Compound, Symmetry, System, Theory, Result, measured
Ni2PO4F, "P2_1/c, no. 14", temperature: 300, "Boltzmann equation in PET-OMat, on a structure that the potential relaxed and DFT didn't", "direction-averaged lattice thermal conductivity at 300 K from the phonon BTE with a machine-learning interatomic potential 1.22 W m⁻¹ K⁻¹; largest principal value of the lattice thermal conductivity tensor at 300 K (machine learning interatomic potential, phonon BTE) 1.31 W m⁻¹ K⁻¹; smallest principal value of the MLIP-based BTE lattice thermal conductivity tensor at 300 K 1.10 W m⁻¹ K⁻¹; κ_L,max/κ_L,min at 300 K (MLIP, BTE) 1.20; average lattice thermal conductivity without isotope scattering at 300 K from the Boltzmann transport equation with a machine-learned interatomic potential 1.22 W m⁻¹ K⁻¹; mean frequency-normalised phonon linewidth at 300 K from MLIP-based Boltzmann transport 5.86 %", -
Sm2B4O9, "P-1, no. 2", -, r2SCAN, average volume per atom 9.6 Å3/atom, -
Sr2MgH4F2, C2/m, -, r2SCAN, computed energy gap 2.69 eV, -
MgCd2Sb2, P-3m1, -, r2SCAN+rVV10, theoretical density 6.22 g/cc; energy relative to competing phases 21 meV per atom; cohesive energy E_c 2.20 eV per atom; total density of states (TDOS) at E_F 0.14 per eV per atom, -
NaGeN, "P6_3mc, no. 186", -, HSE06, computed E_g^dir 2.95 eV, -
IrSiSe, "P2_1/c, no. 14", -, r2SCAN+rVV10, G-modulus 97 GPa; Young's modulus E 242 GPa, -
Ga3Mg7, "P6_3mc, no. 186", -, r2SCAN, intermediate-to-maximum principal plasma frequency ratio 0.83; planar-surface α_s 22 %; daylight transmittance at a film thickness of 10 nm 14 %; plasmonic figure of merit −ε′/ε″ at 300 nm 2.57; power reflection coefficient at 300 nm 80 %; polarization-dependent reflectance difference (300 nm) 7 points, -
Ir4Rh, "I4/m, no. 87", -, r2SCAN, average volume per atom 14.1 Å3/atom, -
Fe6Ta4HfSb5, "I-4, no. 82", -, r2SCAN, bulk modulus B_0 178 GPa, -
Cd3Ti7C4, "R-3m, no. 166", -, r2SCAN, intrinsic resistivity at 300 K 24.7 μΩ·cm, -
Sc2AsTe(10-10) surface, "P6_3/mmc, no. 194", -, PBEsol, surface energy γ 0.87 J/m2, -
Be9O6N2, P63/mmc, -, PBEsol, average volume per atom 6.9 Å3/atom, -
RuTcY(001) surface, "Cmcm, no. 63", -, r2SCAN, surface energy γ 1.90 J/m2, -
Ta3BiS6, "P6_3/mcm, no. 193", -, r2SCAN, average volume per atom 20.8 Å3/atom, -
GaN (gallium nitride), "R3m, no. 160", (11-20) surface plane, r2SCAN, ionization potential (IP) 6.00 eV, GaN (P63mc): ionisation energy = 7.5 eV (p-type; sum of electron affinity and band gap)
Ag2TlCsI4, "P4/mcc, no. 124", -, r2SCAN+rVV10, G-modulus 10 GPa; Young's modulus E 25 GPa, -